DFT results

Li5PS (101) in P4/mmm
functional: r2SCAN
E_vac − E_VBM: 3.1 eV

delafossite AlAgO2 (01-12) in R-3m
functional: r2SCAN
E_vac − E_VBM: 5.3 eV